First-principles data

## LiYBr4 (space group P2/m)
r²SCAN+D3(BJ) results
calculated minimum direct band gap: 3.425 eV

## PtPdCuGa (space group P4mm)
DFT-PBEsol results
atomic volume: 13.7 Å3/atom

## LiMnC2O6 (space group R-3)
PBEsol+DMFT results
largest long-lived d-shell local moment in the paramagnetic state: 3.899 μB
max. d-shell μ_inst: 3.969 μB

## Pt3In (space group I4/mmm), +1.6% uniaxial strain along [110]
WC results
density of electronic states g(E) within roughly 0.2 eV on either side of the Fermi level: 0.899 states/eV per atom
Fermi-surface average of v_F: 3.261 10⁵ m/s